DFT results

| crystal | symmetry | measured | functional | spin moment of Y [μB] | spin moment of Fe [μB] |
|---|---|---|---|---|---|
| C15 YFe2 | Fd-3m | ordered moment = 1.77 μB (cubic, for Fe, from net magnetization and neutron Y moment) | revPBE | 0.38 | 2.16 |